Computed values

- one additional F atom incorporated in an amorphous Ti₃₅Al₁₅N₅₀ matrix, single cell, highest barrier point of the minimum-energy percolating path, neighbor list Al 1.82, Ti 2.06, 2.26, 2.30, 2.49, 2.60 Å, no zero-point correction: RPBE on rescaled r2SCAN geometries (remark: not checked against measurements; a most stable site has a host atom moved to another place, and a lower one may have been missed; for H in metallic glasses such barriers are mostly above the measured ones; a learned potential made the glass) activation energy for diffusion 3.63 eV
- one additional N atom incorporated in an amorphous Mo₂C matrix, in one simulation cell, at the highest saddle point of the most favorable long-range diffusion path, 1.87, 1.98 and 2.05 Å from neighboring Mo atoms, excluding zero-point energy: r2SCAN (remark: not checked against measurements; a saddle's energy may be too low, if the glass itself settled; a most stable site has a host atom moved to another place, and a lower one may have been missed; for H in metallic glasses such barriers are mostly above the measured ones; a learned potential made the glass) activation energy for diffusion 2.42 eV
- one additional O atom incorporated in an amorphous W₃₉Si₂₃N₃₈ matrix, mean over sampled cells, zero-point vibrations neglected: PBEsol on rescaled r2SCAN geometries (remark: not checked against measurements; a most stable site has a host atom moved to another place, and a lower one may have been missed; a site's energy may be too low, if the glass itself settled; a cell of the glass isn't fully settled; the settled glass's own saddles weren't calculated, which makes the barrier unsure; a lower path may have been missed; for H in metallic glasses such barriers are mostly above the measured ones; a learned potential made the glass) activation energy for diffusion 3.08 eV
- one additional Cl atom incorporated in an amorphous Al₆₀Ti₄₀ matrix, in one cell, at the highest saddle of the easiest endless path, with nearby atoms Ti 2.29, Ti 2.30, Ti 2.32, Al 2.39, Al 2.40 Å away, without zero-point energy: PBEsol on rescaled r2SCAN geometries (remark: not checked against measurements; the glass itself settled at a site, which makes this unsure; a most stable site has a host atom moved to another place, and a lower one may have been missed; the chain of hops may not join up in DFT; for H in metallic glasses such barriers are mostly above the measured ones; a learned potential made the glass) activation energy for diffusion 2.28 eV
- one additional O atom incorporated in an amorphous TaC matrix, in one simulation cell, at the highest saddle point of the most favorable long-range diffusion path, 1.95, 1.96 and 1.99 Å from neighboring Ta atoms, excluding zero-point energy: RPBE on rescaled r2SCAN geometries (remark: not checked against measurements; a site's energy may be too low, if the glass itself settled; a most stable site has a host atom moved to another place, and a lower one may have been missed; for H in metallic glasses such barriers are mostly above the measured ones; a learned potential made the glass) activation energy for diffusion 3.64 eV
- an extra Ar atom in amorphous Ti35Al15N50, in one cell, at the highest saddle of the easiest endless path, with nearby atoms Ti 2.32, N 2.44, Al 2.51, N 2.52, N 2.57, Ti 2.59, Al 2.61 Å away, without zero-point energy: r2SCAN (remark: not checked against measurements; a site's energy may be too low, if the glass itself settled; a cell of the glass isn't fully settled; the settled glass's own saddles weren't calculated, which makes the barrier unsure; a most stable site has a host atom moved to another place, and a lower one may have been missed; an unconverged hop may be higher; for H in metallic glasses such barriers are mostly above the measured ones; a learned potential made the glass) activation energy for diffusion 5.67 eV
- an extra Cl atom in amorphous Ru72B28, in one cell, at the highest saddle of the easiest endless path, with nearby atoms B 1.82, Ru 2.24, Ru 2.25, Ru 2.30, Ru 2.51, Ru 2.76, Ru 2.79, Ru 2.87 Å away, without zero-point energy: RPBE on rescaled r2SCAN geometries (remark: not checked against measurements; a most stable site has a host atom moved to another place, and a lower one may have been missed; for H in metallic glasses such barriers are mostly above the measured ones; a learned potential made the glass) activation energy for diffusion 2.22 eV
- one additional O atom incorporated in an amorphous VN matrix, begun with parallel moments, mean over cells, without zero-point energy: r2SCAN on rescaled PBEsol geometries (remark: not checked against measurements; this functional tends to overestimate metals' moments; a most stable site has a host atom moved to another place, and a lower one may have been missed; the magnetic state may change with the impurity at a site; the glass itself settled at a site, which makes this unsure; leaves out a cell with no converged saddle; for H in metallic glasses such barriers are mostly above the measured ones; a learned potential made the glass) activation energy for diffusion 2.95 eV
- one additional O atom incorporated in an amorphous Ni₆₀Nb₄₀ matrix, in one cell, at the highest saddle of the easiest endless path, with nearby atoms Ni 1.89, Nb 2.02, Nb 2.03, Ni 2.17, Nb 2.29, Nb 2.57 Å away, without zero-point energy: r2SCAN (remark: not checked against measurements; a most stable site has a host atom moved to another place, and a lower one may have been missed; an unconverged hop may be higher; for H in metallic glasses such barriers are mostly above the measured ones; a learned potential made the glass) activation energy for diffusion 1.66 eV